{"formula": "w-aluminum nitride", "case": "Li-Ge pair (Li_Al–Ge_Al), charge 0, spin 1/2, about Cs symmetry, nucleus: N with 4 Al at 1.89 to 1.90 Å, 2.88 Å from the atom with the most spin", "xc": "r2SCAN on HSE06 geometries", "remark": "in a test radical the isotropic part was over 25% off the all-electron value", "isotropic part of the nitrogen-14 hyperfine tensor [MHz]": 4.30, "nitrogen-14 anisotropic hyperfine parameter (A∥ − a)/2 [MHz]": 2.70}